Calculations on a boron atom occupying a hafnium site (B_{Hf}) in amorphous La₁₈.₁₈Hf₁₈.₁₈O₆₃.₆₄ with HSE06 (remark: this method failed its lab check; a learned potential made the glass; the carrier often lies away from the defect) yield a σ[ε(0/-1)] over sites, level referenced to the VBM of 0.14 eV.
With HSE06, we obtain for interstitial Cl in amorphous ZrSiO4 (remark: this method failed its lab check; a learned potential made the glass) a σ[ε(+1/0)] over sites, level referenced to the VBM of 0.25 eV, a σ[ε(0/-1)] over sites, level referenced to the VBM of 0.29 eV and a σ[ε(+1/-1)] over sites, level referenced to the VBM of 0.17 eV.
Calculations on the boron interstitial (Bᵢ) in amorphous Zr₃₃.₃₃O₆₆.₆₇ with HSE06 (remark: this method failed its lab check; a learned potential made the glass) yield a σ[ε(+3/+1)] over sites, level referenced to the VBM of 0.27 eV.
With HSE06, we obtain for a native oxygen interstitial (Oᵢ) in amorphous Sr₂₀Ti₂₀O₆₀ (remark: this method failed its lab check; a learned potential made the glass) a σ[ε(+1/0)] over sites, level referenced to the VBM of 0.31 eV, a σ[ε(0/-1)] over sites, level referenced to the VBM of 0.29 eV, a σ[ε(-1/-2)] over sites, level referenced to the VBM of 0.29 eV and a σ[ε(0/-2)] over sites, level referenced to the VBM of 0.25 eV.